{"formula": "MgSnN2", "sg": "R3m", "case": "(11-20) surface, 3.4 Å film", "xc": "PBE+D3(BJ)", "E_vac − E_CBM [eV]": 4.15}
{"formula": "CdHgZnS3 (11-20)", "sg": "#156", "case": "t_film = 6.0 Å", "xc": "HSE06@PBE", "E_vac − E_CBM [eV]": 3.96}
{"formula": "GeSi5 (11-20)", "sg": "#156", "case": "hydrogen-terminated film, 5.9 Å thick", "xc": "optB88-vdW", "E_vac − E_CBM [eV]": 3.49}
{"formula": "wurtzite Si0.5Ge0.5 (11-20)", "case": "hydrogen-terminated film, 3.9 Å thick", "xc": "r²SCAN", "E_vac − E_CBM [eV]": 2.42}
{"formula": "ZnF2", "case": "film, in (001) orientation,, ≈8 Å thick, Zn → Cd substitution at the outermost Zn sites", "xc": "LDA", "E_vac − E_CBM [eV]": 4.21}
{"formula": "delafossite AgAlO2 (11-20)", "sg": "#166", "case": "t_film = 5.8 Å", "xc": "LDA", "E_vac − E_CBM [eV]": 4.16}
{"formula": "NiPO3", "sg": "#12", "case": "atomically thin sheet, 2 monolayers", "xc": "rev-vdW-DF2", "remark": "not the ground state", "E_vac − E_CBM [eV]": 6.62}
{"formula": "SnSb2Te4", "case": "atomically thin sheet", "xc": "rSCAN", "E_vac − E_CBM [eV]": 4.27}